Computed values

TlHF2 (R-3m); PBEsol (remark: doubtful: two programs disagree under PBEsol); static εr: 14.6
Cd5S3Se2 (I-4m2); r²SCAN (remark: doubtful); static εr: 9.5
La2OS2 (Ibam); PBEsol (remark: doubtful); static εr: 21.0
Ca2OTe (P4/nmm); PBEsol; static εr: 14.3
AgAlSiSe4 (I-4), +2% uniaxial strain along [001], other dimensions held; PBEsol; static εr: 9.8
NaAlH4 (sodium tetrahydroaluminate) (Cmcm); GAM; static εr: 6.8
FrLuSe2 (R-3m), +0.8% biaxial strain in the (10-10) plane; PBEsol; static εr: 14.2
K2NiF4-type calcium orthosilicate; r²SCAN; static εr: 14.8
LuInSb2O8 (Cm); PBEsol; static εr: 11.7
MgLi2SiTe4 (I-42m), +1% uniaxial strain along [100]; r²SCAN; static εr: 7.7
ordered Cd0.2Mg0.8S0.8Se0.2 (I-4m2); r²SCAN; static εr: 6.8
ScPbIO6 (P312); PBEsol; static εr: 18.8